DFT results

When the HfO2 model cluster Hf(OH)3-OHf(OH)3 at the second intermediate of its hafnium–oxygen bond cleavage by H3PO4 in aqueous medium (no further explicit waters, etchant at 1 mol/L, a path on which the metal first binds the new group; at this point: with the bond whole and a new group other than water on the metal) is calculated with ωB97M-V/SMD//B3LYP-D4, the Wiberg bond order between the central Hf and the leaving O is 0.94, the q_IAO(central Hf) is 1.88 e and the IAO charge q(O) of the leaving atom is -0.85 e.

When Ge replacing Zn in zinc-blende ZnSe (neutral) is calculated with r2SCAN + T-matrix and Boltzmann transport (remark: this method missed its lab check), the κL at room temperature with 1 × 10¹⁷ defects/cm³ is 18.1 W/m·K, the phonon heat conductivity for 1 × 10¹⁸ defects per cubic centimetre at room temperature is 17.7 W/m·K, the lattice thermal conductivity at room temperature for a defect concentration of 1 × 10¹⁹ cm⁻³ is 15.4 W/m·K, the lattice contribution to the thermal conductivity at room temperature with 1 × 10²⁰ defects per cm³ is 10.1 W/m·K and the lattice part of the thermal conductivity at room temperature with 1 × 10²¹ defects per cm³ is 4.59 W/m·K.

We ran r2SCAN+rVV10 on W/NiAl(110) (single adatom, bare surface) and found that its minimum adatom–Ni distance in the ground-state adsorption geometry is 2.27 Å, its adatom z coordinate at its ground-state site, with the clean surface's topmost atom at z = 0 is 1.40 Å, its Bader charge in the ground-state adsorption site is -0.73 e and its adatom local spin magnetic moment, magnitude, by Hirshfeld analysis at the energetically most favorable site is 0.40 Bohr magnetons.

We ran PBEsol ΔSCF on r2SCAN+rVV10 geometries on a C atom (in a molecule with no bond to the surface; bonded to 3 H and C) of intact adsorbed butanal on α-cristobalite SiO2 (101) with a trimethylsiloxy grafting density of 2.4 nm⁻² and a surface OH density of 2.4 nm⁻² (coverage 0.61 per nm²) (remark: its lab check passed, but had no case like this; one of several forms of this termination; at best metastable, as a reacted form is lower) and found that its C 1s BE (vs. E_vac of the adsorbate-free surface, one-point calibration to experiment) is 290.11 eV.

When Zn at the Σ7 (321)[-111] symmetric tilt grain boundary in fcc Ir (one solute atom per 0.83 nm²) is calculated with RPBE (remark: only its sign in r2SCAN was checked against measurements), the free-surface minus interface segregation energy per solute atom (Rice-Wang, negative = embrittling), with the solute at its as-cleaved surface site is -0.64 eV.

We ran r2SCAN meta-GGA on C on Si's site near the interface of SiO2 on 4H-SiC(11-20) (0.6 Å into the amorphous SiO2 from interface 2, at a site bonded to 1 C + 3 O) (remark: one site in one model; a metastable level in HSE06; the same calculation in HSE06 missed its lab check) and found that its E(+2/+1) − EV in terms of the 4H-SiC valence band edge is 0.14 eV.

When an N atom (bonded to H, N and C, and to Cu of the surface) of intact adsorbed tBuNHNH2 on pristine copper (111) substrate (coverage 1.14 per nm²) is calculated with r2SCAN+rVV10, the N-H bond distance is 1.02 Å, the N–N bond length is 1.45 Å, the N-C bond distance is 1.50 Å, the r(N_ads–Cu_surf) is 2.20 Å and the height z (z = 0 at the top heavy atom of the adsorbate-free surface) is 2.2 Å.

We ran r2SCAN on r2SCAN+rVV10 geometries on a surface Ru atom (bonded to 3 H and 9 Ru, and to Si of the adsorbate; 0.1 Å above the adsorbate-free surface's top heavy atom) beside intact adsorbed SiH3(NEt2) on Ru(0001) with one fcc-bound H atom per top-layer Ru atom (coverage 0.99 per nm²) and found that its Bader atomic charge q(Ru) in the electronic ground state is 0.20 e and its Bader charge on Ru in the core-hole state, including the charge of the hole is -0.10 e.

We ran HSE06 on r2SCAN geometries on an O atom (bonded to 3 In; 3.62 Å from the defect) at interstitial H (charge +1; as a hydroxyl; nearest metals In at 2.5 Å, In at 2.6 Å, Ga at 2.6 Å, Zn at 2.7 Å and In at 2.7 Å) in amorphous 2:1:3 indium-gallium-zinc oxide (remark: such values missed their lab check; a learned potential made the glass) and found that its ¹⁷O C_Q is 5.67 MHz.

When interstitial O complexed with Zr replacing La in hexagonal La2O3 (charge 0, spin 1/2, about Cs symmetry, nucleus: O with 1 Zr at 2.02 Å, 1 O at 2.12 Å and 2 La at 2.47 Å, part of the defect, 2.12 Å from the atom with the most spin) is calculated with HSE06 hybrid DFT (remark: this charge is never the stable one), the site-projected net spin of p character (PAW sphere) is 0.385 electrons.

We ran PBEsol on HSE06 geometries on Ti replacing Hf complexed with Lu replacing Hf in m-HfO2 (charge +2, spin 3/2, about C1 symmetry, nucleus: Lu with 7 O at 2.14 to 2.29 Å, part of the defect, 3.89 Å from the atom with the most spin) (remark: the isotropic part lacks core polarization) and found that its isotropic hyperfine constant a_iso of lutetium-175 is -6.66 MHz and its anisotropic ¹⁷⁵Lu hyperfine constant b (A∥ = a + 2b) is 0.73 MHz.

When the bond-breaking step CH3CH2I* → C2H5* + I* on fluorine-precovered molybdenum (110), 10.7 F nm⁻² (1.12 nm² cell) is calculated with r2SCAN+rVV10//rev-vdW-DF2 (remark: the same calculation in rev-vdW-DF2 missed its lab check on clean surfaces' barriers; the layer rearranges into a higher form than its reference, and a lower one may exist; the layer has a lower arrangement that the search missed; further bonds break past the saddle), the Ea,rev (from separately adsorbed products) is 2.04 eV.

When Au on In's site in ZnInGaO4 (R3m) (ordered model, charge +2, no free-carrier scattering, 1e20 defects/cm³, 300 K, relaxation-time approximation) is calculated with HSE06 (partly with r2SCAN force constants) + T-matrix and Boltzmann transport (remark: the same calculation in r2SCAN missed its lab check on dopants that give free carriers; the defect's scattering is probably a little low; the change in the bonds probably reaches beyond the atoms calculated; the real, disordered material conducts heat much less well), the MFP at the 50% point of the phonon thermal conductivity accumulation function is 200 nm.

We ran HSE06 hybrid DFT on an O vacancy near the SiO2/Si0.75Ge0.25(110) interface, Si0.75Ge0.25 coherently strained to Si (2.4 Å into the amorphous SiO2 from interface 1, at a site bonded to 2 Si) (remark: one site in one model; one charge is only metastable; not converged with the cell's size; this method missed its lab check; includes rebonding) and found that its mass-weighted structural difference between the equilibrium geometries in charge states +2 and 0 is 17.6 amu^½ Å.

When the etch step SF6(g) → F (on 2 Au) + SF5 (on 2 Au), where the SF5 is held only through its F, with no bond from its S to the surface (SF6 breaking its S-F bond) on bare Au(111) (1.16 nm² cell) is calculated with r2SCAN+rVV10 (remark: not checked against measurements), the E_ads of the reactant prior to reaction (more negative = stronger binding) is -0.29 eV and the energy change from the separated reactants to the product is 0.15 eV.

When an O vacancy near the interface of orthorhombic Hf0.5Zr0.5O2(100) on amorphous Al2O3 (0.8 Å into the orthorhombic Hf0.5Zr0.5O2 from interface 1, total charge +1, reaction: H in the O vacancy → the vacancy + H on a nearby anion) is calculated with HISS (remark: one path at one site in one model; a higher saddle may be missing; the products have a lower arrangement; not checked against measurements), the Ea,rev is 0.57 eV.